Computed values

| compound | case | method | remark | calculated band gap Eg (counting any defect levels) [eV] |
|---|---|---|---|---|
| P42/nmc-phase ZrO2 with 6.25% La and 6.25% Ga cation substitution, compensated by vacancies on 3.12% of the O sites | σ = 0, single SQS configuration, Zr28La2Ga2O62 | PBEsol | not checked against measurements | 3.91 |
| La-doped layered hexagonal Al0.67Sc0.33N (8.33% of cation sites, layers held flat) | Al28Sc16La4N48 SQS supercell, one configuration, coherent with wurtzite (0001) at 0% biaxial strain | HSE06 on r2SCAN+rVV10 geometries | this method missed its lab check | 2.18 |